Calculated properties

adsorbate-free rutile-type GeO2(110), ordered monolayer of the phosphonic acid C10H6F17O3P (R-PO(OH)2 → RPO3H* + H*, R = 1H,1H,2H,2H-perfluorodecyl, H* on a surface anion) by rev-vdW-DF2 (remark: not checked against measurements; sensitive to the slab's thickness; a small difference, which magnifies errors; at one density or more, protons moved, so the layer isn't quite the equation's product) => reaction energy ΔEr per molecule inserted into the monolayer (from 2.24 to 2.80 molecules/nm², negative if downhill) -3.4 eV
monoclinic hafnium(IV) oxide, interstitial H atom adjacent to a vacant Hf site, overall spin moment 0 μB when the defect charge is +1, 1 μB when it is 0, metastable arrangement when it is 0 by HISS (remark: a lower electronic state was found; such values missed their lab check) => Franck–Condon relaxation energy in charge state +1 after a vertical transition from charge state 0 2.79 eV, Franck–Condon relaxation energy in charge state 0 after a vertical transition from charge state +1 4.46 eV
CuZn [Pm-3m], in tension along [100], other stresses relaxed by DFT-r2SCAN => shortest interatomic distance d(Cu–Cu) at the highest stress for pairs that were neighbours before straining 2.87 Å, longest Cu–Cu bond length at peak stress (bonds as defined in the unstrained crystal) 3.03 Å, shortest interatomic distance d(Zn–Zn) at the highest stress for pairs that were neighbours before straining 2.87 Å, longest Zn–Zn bond length at peak stress (bonds as defined in the unstrained crystal) 3.03 Å, shortest Cu–Zn bond length at peak stress among bonds present in the unstrained crystal 2.53 Å, d_max(Cu–Zn) at peak stress over pairs that are neighbors at zero strain 2.53 Å
ruthenium monosilicide [No. 221], Be diffusion by exchange with a vacancy, on the Si sublattice, in a pair with one Si vacancy by optB86b-vdW on r²SCAN geometries (remark: the same calculation in r2SCAN missed its lab check; may not be converged with the cell's size) => extrinsic diffusion activation energy (fixed vacancy concentration) 2.11 eV